two-atom system of uncharged Hf and Hg in free space, lowest-energy electronic state found; scalar-relativistic r2SCAN; energy of the next electron configuration found above the lowest at 0.45 Å separation 0.05 eV; energy of the next electron configuration found above the lowest at 0.5 Å separation 0.82 eV; energy of the next electron configuration found above the lowest at 0.6 Å separation 0.39 eV; energy of the next electron configuration found above the lowest at 0.7 Å separation 0.09 eV; energy of the next electron configuration found above the lowest at 0.8 Å separation 0.04 eV; energy of the next electron configuration found above the lowest at 0.9 Å separation 0.09 eV
an isolated pair of neutral Re and Ir atoms, lowest electronic state found; scalar-relativistic r2SCAN; energy of the next electron configuration found above the lowest at 0.45 Å separation 0.03 eV; energy of the next electron configuration found above the lowest at 0.5 Å separation 0.35 eV; energy of the next electron configuration found above the lowest at 0.6 Å separation 0.41 eV; energy of the next electron configuration found above the lowest at 0.7 Å separation 0.05 eV; energy of the next electron configuration found above the lowest at 0.8 Å separation 0.05 eV; energy of the next electron configuration found above the lowest at 0.9 Å separation 0.07 eV